Calculated properties

## RbPb2IBr4 (space group I4/mcm), (102) surface, against: water
r2SCAN+rVV10 results
remark: about 0.8 eV more on a face of like energy
ionization potential (semilocal DFT): 6.28 eV
CBM depth below vacuum (semi-local functional): 3.52 eV

## La2HfO5(010) slab (space group No. 62), atoms: as cut
r²SCAN results
ionization potential (semilocal DFT): 4.97 eV
CBM depth below vacuum (semi-local functional): 0.38 eV